Calculated properties

* Hf2Pd3Cu [P4mm]: phonons alone in r²SCAN, at 300 K electron λ_mfp (300 K, r2SCAN) 19.9 nm
* cesium gallium sulfide (CsGaS3) [P21/c]: r2SCAN (remark: without LO-TO splitting) highest-frequency Γ mode without LO–TO splitting 491 cm-1